DFT results

At the ωB97M-V/SMD//B3LYP-D4 level, the fourth transition state in the aqueous cleavage of the Si-N bond of Si(NH2)2(OH)-NHSiH3 (a cluster model of silicon nitride) by H3PO4 (2 further explicit waters, etchant at 1 mol/L, associative path; at this point: Si-N breaks) shows an IAO partial charge of the central Si of 1.83 e and a partial charge on the leaving nitrogen from intrinsic atomic orbital analysis of -1.03 e.

At the ωB97M-V/SMD//B3LYP-D4 level, the fifth transition state in the aqueous cleavage of the Si-Si bond of SiH(NH2)2-SiH3 (a cluster model of silicon-rich nitride) by HF (3 further explicit waters, etchant at 1 mol/L, associative path; at this point: H transfer) shows an IAO partial charge of the central Si of 1.64 e and a partial charge on the leaving silicon from intrinsic atomic orbital analysis of -0.07 e.

At the ωB97M-V/SMD//B3LYP-D4 level, transition state no. 3 for aqueous Si-Ge bond cleavage of the SiGe cluster model SiH(GeH3)(OH)-GeH3 by OH⁻ together with a N(CH3)4⁺ ion (3 further explicit waters, etchant at 1 mol/L, its parts already together, associative path; at this point: H transfer) shows an IAO partial charge of the central Si of 1.24 e and a partial charge on the leaving germanium from intrinsic atomic orbital analysis of -0.09 e.

According to ωB97M-V/SMD//B3LYP-D4, the second intermediate in the aqueous cleavage of the Si-Si bond of Si(OH)3-Si(SiH3)3 (a cluster model of silicon) by OH⁻ (3 further explicit waters, etchant at 1 mol/L, associative path; at this point: with the bond broken and a new group on the center) has an IAO partial charge of the central Si of 1.93 e and a partial charge on the leaving silicon from intrinsic atomic orbital analysis of -0.53 e.